First-principles data

Q: What does r2SCAN+U+rVV10 give for tetragonal Tl4Fe3Cl12 [I4/m]?
A: The formation energy is -1.14 eV per atom.

Q: What does HSE06 give for tetragonal Rb2NiP2 [I4/m]?
A: The calculated least direct gap is 0.80 eV.

Task: estimate the HSE06 result for trigonal Tl3LuV2O8 [P-3m1].
Answer: calculated band gap 3.95 eV

Task: estimate the r2SCAN result for wurtzite CrN [P63mc].
Answer: formation energy -0.55 eV per atom
Experiment gives CrN (rock salt (B1), Fm-3m) a formation enthalpy of -28.2 kcal/mol, or -0.611 eV/atom (298 K).

Task: estimate the PBE result for Hf4NiPd [P4/nbm].
Answer: formation energy -0.39 eV per atom

Q: What does r2SCAN give for LaEu2P2 [P-3m1]?
A: The largest atomic moment is 6.83 μB, the magnetisation is 1.10 T, the size of the spin polarisation at Fermi level is 99 % and the lead of parallel spins over the best other order is 10 meV per magnetic atom.

Q: What does r2SCAN give for orthorhombic KTaWO6 [Ima2]?
A: The formation energy is -2.69 eV per atom.

Task: estimate the r2SCAN result for monoclinic Ca2MnTcO6 [P2_1/c].
Answer: density 5.01 g/cm³, energy above competing phases 6 meV/atom and cohesive energy 5.59 eV/atom

Task: estimate the PBE result for orthorhombic TiPt [Cmcm].
Answer: density 12.54 g/cm³, energy above competing phases 22 meV/atom, cohesive energy 6.32 eV/atom and states at Fermi level 0.86 per eV per atom

Q: What does r2SCAN give for tetragonal Ni3Ge [I4/mmm]?
A: The density is 9.35 g/cm³, the energy above competing phases is 44 meV/atom, the cohesive energy is 4.66 eV/atom and the states at Fermi level is 0.54 per eV per atom.

Q: What does r2SCAN+rVV10 give for NaDyS2 [R-3m]?
A: The volume is 22.1 Å³ per atom.

Q: What does r2SCAN give for Ti2H5 [P4/mmm]?
A: The volume is 6.2 Å³ per atom.